Calculated properties

With r2SCAN+rVV10, we obtain for tetragonal CeAgSb2 (#129) a ρλ along the worst axis of 141 ×10⁻¹⁶ Ω m². Calculations on orthorhombic Co5Al3 (#65) with r²SCAN yield a ρλ along the worst axis of 18.3 ×10⁻¹⁶ Ω m² and a spin polarization of the current of 99 %. With r²SCAN, we obtain for orthorhombic TiTa2V2B6 (#65) a ρλ along the worst axis of 18.8 ×10⁻¹⁶ Ω m². Calculations on Zr2ZnAl (P4/mmm) with r²SCAN yield a ρλ along the worst axis of 21.6 ×10⁻¹⁶ Ω m². Calculations on orthorhombic SrPdCd2 (#63) with r²SCAN yield a ρλ along the worst axis of 26.0 ×10⁻¹⁶ Ω m². Calculations on Ca3Au4Ge2 (C2/m) with r²SCAN yield a ρλ along the worst axis of 32.6 ×10⁻¹⁶ Ω m². Calculations on rhombohedral BaPt2Al (#166) with r²SCAN yield a ρλ along the worst axis of 32.1 ×10⁻¹⁶ Ω m². Calculations on triclinic Mg2In2Bi (#2) with r2SCAN+rVV10 yield a ρλ along the worst axis of 12.9 ×10⁻¹⁶ Ω m². Calculations on orthorhombic Ca3Cu4Zn4 (#71) with r²SCAN yield a ρλ along the worst axis of 13.5 ×10⁻¹⁶ Ω m². With r²SCAN, we obtain for orthorhombic CuMnHfSe4 (#74) a ρλ along the worst axis of 64.2 ×10⁻¹⁶ Ω m² and a spin polarization of the current of 99 %. With r²SCAN, we obtain for orthorhombic TaV2B (#63) a ρλ along the worst axis of 21.2 ×10⁻¹⁶ Ω m². With r²SCAN, we obtain for orthorhombic LaRu2P (#63) a ρλ along the worst axis of 63.1 ×10⁻¹⁶ Ω m². With r²SCAN, we obtain for orthorhombic Nb2FeB2 (#71) a ρλ along the worst axis of 15.1 ×10⁻¹⁶ Ω m² and a spin polarization of the current of 20 %. Calculations on orthorhombic Au14GaSb (#38) with r²SCAN yield a ρλ along the worst axis of 16.0 ×10⁻¹⁶ Ω m². Calculations on orthorhombic Y2RhSe (#63) with r²SCAN yield a ρλ along the worst axis of 55.6 ×10⁻¹⁶ Ω m². Calculations on VIr (Cmcm) with r²SCAN yield a ρλ along the worst axis of 71.4 ×10⁻¹⁶ Ω m².